Calculated properties

When ScTeSe (#2) is calculated with r2SCAN+rVV10, the area-averaged γ of the equilibrium crystal shape (ECS) is 0.40 J/m^2, the percentage of total facet area from the dominant form in the equilibrium morphology is 35 %, the flatness of the equilibrium crystal habit is 1.509, the elongation of the equilibrium crystal habit is 1.41, the equilibrium morphology sphericity is 0.85 and the formation energy at a particle size of 5 nm is -1.313 eV per atom.
We ran G0W0@r2SCAN on La2GaN3 (#15) and found that its bandgap calculated with G0W0 is 2.67 eV.
When Zr8CO3 (#12) is calculated with PBEsol, the formation energy from the elements is -1.55 eV per atom.
When the (0001) surface of telluronevskite (Bi3TeSe2) (P-3m1) is calculated with r2SCAN, the surface formation energy is 0.04 J/m^2.
We ran r2SCAN on the Zr2Nb2C3(31-1) surface (#12) and found that its surface formation energy is 2.03 J/m^2.
When Ba2Sn3O8 (C2/m) is calculated with HSE06, the magnetization M is 0.00 μB/atom.
When the (010) surface of Ru5Rh7 (Cmmm) is calculated with RPBE, the surface formation energy is 2.28 J/m^2.
We ran a hydrogen-like model (on r2SCAN's band mass) on K at an interstitial site in SnGeO4 (#65) (remark: a hydrogen-like estimate) and found that its donor ionization energy is 0.02 eV and its min(ET − EV, EC − ET) for the deepest defect level is 0.02 eV.
We ran r2SCAN on LiDy2Ir2 (#71) and found that its formation energy from the elements is -0.76 eV per atom.
We ran HSE06 on cesium uranate (#139) and found that its calculated Eg (direct) is 3.80 eV and its calculated band gap in the presence of spin-orbit coupling is 2.99 eV.
When the K3Tl(TeO3)2(11-22) surface (#147) is calculated with r2SCAN, the surface formation energy is 0.22 J/m^2.
When Nd5Te7 (#12) is calculated with r2SCAN+rVV10, the bulk elastic modulus is 52 GPa.